Simulation summary

monoclinic IrO2F (Cc), temperature: 600 K by r2SCAN (remark: metallic, and in good metals electrons carry most of the heat; the lattice part leaves out scattering by electrons, so may be too high) => lattice thermal conductivity along the a axis within a single 100 nm grain 6.1 W/mK, κL along b in a single 100 nm grain 6.1 W/mK, intragranular κ_lat along the c axis (grain size 100 nm) 8.1 W/mK
tetragonal SrGaAlS4 (strontium gallium aluminum sulfide) (P4/nbm), temperature: 600 K by r2SCAN => lattice thermal conductivity along the a axis within a single 100 nm grain 0.94 W/mK, κL along b in a single 100 nm grain 0.94 W/mK, intragranular κ_lat along the c axis (grain size 100 nm) 3.0 W/mK